| Crystal | Space group | Functional | Calculated band gap [eV] |
|---|---|---|---|
| Mn8Ni9Al18Sb | C2/m | r2SCAN | 0.00 |
| monoclinic Ag₂HgGeSe₃S | Cm | HSE06+D3 | 0.85 |